With RPBE, we obtain for an ordered substitutional alloy with Ag occupying 1/16 of the Ru sites in Ru [No. 194] (P-6m2 Ru₁₅Ag cell, zero net charge, [0001] tensile loading, transverse and shear stresses relaxed) a true tensile stress at 15% strain of 28.3 GPa, a true tensile stress at 17.5% strain of 28.1 GPa and a true tensile stress at 20% strain of 26.9 GPa.
With PBEsol, we obtain for InAs [No. 216] (stretched along [111] with all other stress components relaxed to a constant 8 GPa hydrostatic pressure, stress and strain in excess of their hydrostatic values) a true tensile stress at 25% strain of 14.8 GPa.